compound & space group & method & result \\
\hline
Li2CoAl3 & P-3m1 & r²SCAN & formation energy -0.2 eV/atom \\
KHCO$_{2}$ & #44 & r²SCAN & density 1.81 g/cm³; energy above competing phases 113 meV/atom; cohesive energy 4.66 eV/atom \\